## a-InGaZnO<sub>4</sub>, O atom (neighbours Ga at 1.84 Å (which has 4 O), Zn at 1.91 Å (4 O), Zn at 2.24 Å (4 O), In at 2.27 Å (5 O)), undefected host, quenched structure no. 2, broadening width 1 eV, energies corrected to reproduce the experimental peak in ZnO
LAK with a full core hole on r2SCAN geometries results
remark: not checked against measurements; a learned potential made the glass
maximum cross-section σ<sub>max</sub> of the 1st of 2 O K-edge absorption peaks: 1.09 Mb
O K-edge XAS peak cross-section (peak 2 of 2): 0.97 Mb